Compound	Functional	Remark	Log10 of the forward rate constant in s⁻¹ (200 °C)	Log10 of the forward rate constant in s⁻¹ (300 °C)	Log10 of the forward rate constant in s⁻¹ (400 °C)	Log10 of the backward rate constant in s⁻¹ (300 °C, per site at unit coverages)
CH₃C(CH)N(a) → CH₃CCH(a) + N(a) on the Si-terminated (110) face of Mo₃Si	harmonic transition-state theory on r2SCAN+rVV10//rev-vdW-DF2	the same calculation in rev-vdW-DF2 missed its lab check on barriers	-2.2	0.5	2.4	7.6